Calculated properties

4H-SiC(11-20) with 3.7 O per nm² adsorbed onto the initially bare surface (1.07 nm² cell) was studied in r2SCAN+rVV10 (remark: a lower structure may exist; a rebuilt layer, which a real surface needn't reach; from a provisional projection), where its mean ICOHP of the intact back bonds to C before the modification (surface Si bonded to 1 O of the added atoms) equals -7.86 eV and its mean ICOHP of the intact back bonds to C after the modification (surface Si bonded to 1 O of the added atoms) equals -7.11 eV.
diamond(111), with one H on each top C atom, after replacing 1.1 H per nm² by F (0.88 nm² cell) was studied in r2SCAN+rVV10 (remark: from a provisional projection), where its mean ICOHP of the intact back bonds to C before the modification (surface C bonded to 1 F of the added atoms) equals -10.78 eV and its mean ICOHP of the intact back bonds to C after the modification (surface C bonded to 1 F of the added atoms) equals -11.03 eV.